| formula | space group | theory | result |
|---|---|---|---|
| La-Co-Ir compound LaCoIr | No. 74 | r²SCAN | density of electronic states g(E) within roughly 0.4 eV on either side of the Fermi level 1.089 states/eV per atom; frequency of the highest optical mode at Γ in the computed cell 202.6 cm⁻¹ |
| Si2OSe3 | C2/m | HSE06+D3 | density ρ 3.293 g/cm^3; mean nearest-neighbour (NN) spacing 2.069 angstrom; lattice parameter along the a axis 11.79 angstrom; b 5.467 angstrom; unit-cell parameter c 10.52 angstrom; β (conventional cell) 113.2 degrees |